DFT results

Q: What does DFT (PBE) give for the (110) face of NiSi (nickel silicide) [Pmmn, orthorhombic] (8.9 Å thick film)?
A: The electronic DOS in a window of about ±0.2 eV centered on the Fermi energy is 0.261 states/eV per atom.

Q: What does DFT (PBEsol) give for Ge$_2$Al$_2$S$_5$ [P$\bar{3}$m1, trigonal] (remark: doubtful)?
A: The electronic DOS in a window of about ±0.2 eV centered on the Fermi energy is 0.036 states/eV per atom.

Q: What does DFT (PBEsol) give for the CsCl-type CoAl (110) surface (16.1 Å thick film)?
A: The electronic DOS in a window of about ±0.2 eV centered on the Fermi energy is 0.498 states/eV per atom.

Q: What does DFT (PBE) give for the intermetallic MgPb (001) surface [C2/m, monoclinic] (5.4 Å thick film)?
A: The electronic DOS in a window of about ±0.2 eV centered on the Fermi energy is 0.583 states/eV per atom.

Task: estimate the r2SCAN meta-GGA result for a sheet of PtSeTe [P3m1] (3 layers).
Answer: electronic DOS in a window of about ±0.2 eV centered on the Fermi energy 0.241 states/eV per atom

Q: What does DFT-LDA give for C16 Zr$_2$Fe?
A: The electronic DOS in a window of about ±0.2 eV centered on the Fermi energy is 1.003 states/eV per atom.

Task: estimate the DFT (PBE) result for Ni2SSe [P-6m2].
Answer: electronic DOS in a window of about ±0.2 eV centered on the Fermi energy 0.667 states/eV per atom, ⟨v$_F$⟩ 3.685 10⁵ m/s, VRH shear modulus G 12.54 GPa, VRH Young's modulus 36.40 GPa, elastic stiffness c11 163.2 GPa and elastic stiffness c12 123.9 GPa

Task: estimate the DFT (PBE) result for the (100) face of Hf$_3$WO$_8$ (hafnium tungsten oxide) [Cmmm, orthorhombic] (10.2 Å thick film).
Answer: electronic DOS in a window of about ±0.2 eV centered on the Fermi energy 0.658 states/eV per atom

Task: estimate the r2SCAN meta-GGA result for the (0001) surface of Ti [P6/mmm] (9.3 Å film).
Answer: electronic DOS in a window of about ±0.2 eV centered on the Fermi energy 0.955 states/eV per atom

Task: estimate the DFT-LDA result for the fluorite-type CoSi$_2$ (111) surface (18.6 Å thick film).
Answer: electronic DOS in a window of about ±0.2 eV centered on the Fermi energy 0.487 states/eV per atom

Q: What does DFT-LDA give for the (100) face of BaMnGe (barium manganese germanide) [P4/nmm, tetragonal] (3.9 Å thick film) (remark: doubtful: this method may have relaxed the cell to another structure than the given one)?
A: The electronic DOS in a window of about ±0.2 eV centered on the Fermi energy is 1.097 states/eV per atom, the spin polarization near E$_F$ is -20.45 % and the largest on-site spin moment is 2.360 μB.

Task: estimate the DFT (PBEsol) result for the intermetallic MnZn (110) surface [Pm$\bar{3}$m, cubic] (8.3 Å thick film).
Answer: electronic DOS in a window of about ±0.2 eV centered on the Fermi energy 0.902 states/eV per atom and largest on-site spin moment 3.218 μB